When FeTa₂S₄ (No. 164) is calculated with r²SCAN+rVV10, the volume is 16.8 Å³ per atom.
We ran r2SCAN on Sc₂Pt₂In₃Ge (No. 8) and found that its average Bader volume of Sc is 12.4 Å^3, its average Bader volume of Pt is 25.4 Å^3, its average Bader volume of In is 21.3 Å^3 and its average Bader volume of Ge is 18.0 Å^3.
When Nb6RhZn (I4/mmm) is calculated with r2SCAN, the Nb 4d partial density of states at the Fermi level per eV per Nb atom is 0.71, the Rh 4d partial density of states at the Fermi level per eV per Rh atom is 0.56 and the Zn 3d partial density of states at the Fermi level per eV per Zn atom is 0.015.
When EuCoO₃ perovskite is calculated with r²SCAN+U, the energy above the convex hull is 5 meV/atom and the ρ is 8.11 g cm⁻³.